Calculated properties

Ni2AgTe3 [P-3m1, no. 164], neutral Ag monovacancy (VAg), 36-atom simulation cell, with respect to the elemental phases; TM (remark: doubtful: it includes the strain energy of another functional's geometry); defect formation energy 0.5 eV
Sc4AuSe3 [P2/c, no. 13]; DFT (r2SCAN); density of states within about 0.4 eV of the Fermi level 0.526 states/eV per atom
WMo10 [C2/m, no. 12]; DFT (r2SCAN); shortest distance between two atoms 2.728 Å
Ti3FeIr2 [P4/mmm, no. 123], (101) surface, 14.0 Å thick; r²SCAN+rVV10; density of states within about 0.2 eV of the Fermi level 0.661 states/eV per atom